At the PBEsol+D3 level, the (11-20) surface of InAlPAs (R3m) (6.2 Å film) (remark: doubtful: it includes the strain energy of another functional's geometry) shows a surface energy of 0.89 J/m².
According to LDA (VWN), a sheet of NbOSe (P63mc) (2 layers) has a density of states within about 0.2 eV of the Fermi level of 1.221 states/eV per atom.
At the PET-OMAD-S+D3(BJ) (machine-learned potential) level, a sheet of GeAsSe (Pnna) (3 layers) shows a cleavage energy of 0.59 J/m².
At the optB86b-vdW level, a (100)-cut slab of TiSi (ca. 7 Å thick, outermost titanium exchanged for hafnium) shows a density of states within about 0.2 eV of the Fermi level of 0.502 states/eV per atom.
At the PBE+D3(BJ) level, a 2D slab of ordered Bi2Se0.5Te2.5 (P2/m, monoclinic) (2-layer-thick film) (remark: doubtful) shows a cleavage energy of 0.37 J/m².
According to PBEsol, neutral V(O) (next to 2 Ni and 1 Sb) in NiSb2O4 (P42/mbc, tetragonal) (28-atom supercell) (remark: not the ground state) has a mean outward shift of the defect site's first shell of neighbours of -0.183 Å and a largest shift of a host atom of 0.407 Å.
According to PBE+D3(BJ), a 2D slab of InSbTe3 (R3m, rhombohedral) (layer count 1) has a formation energy of -0.10 eV per atom.
According to r2SCAN+rVV10, vanadium on the molybdenum site in MoTaS4 (P-6m2, hexagonal) (+1% (0001) epitaxial strain, dopant fraction 1/4) has a density of states within about 0.4 eV of the Fermi level of 0.422 states/eV per atom.